Computed values

rev-vdW-DF2 predicts that Rh(211) bearing a layer of Rh adatoms (slab area 1.07 × 10⁻¹⁴ cm² per cell) (remark: not checked against measurements; lies above a mixture of thinner and denser layers in rev-vdW-DF2) has an E_f per adsorbate at 3.7 nm⁻² (average, referenced to bulk Rh) of 0.12 eV, an E_f per adsorbate at 7.5 nm⁻² (average, referenced to bulk Rh) of 0.08 eV, an E_f per adsorbate at 9.4 nm⁻² (average, referenced to bulk Rh) of 0.06 eV, an E_f per adsorbate at 13.1 nm⁻² (average, referenced to bulk Rh) of 0.05 eV and an E_f per adsorbate at 15.0 nm⁻² (average, referenced to bulk Rh) of 0.04 eV.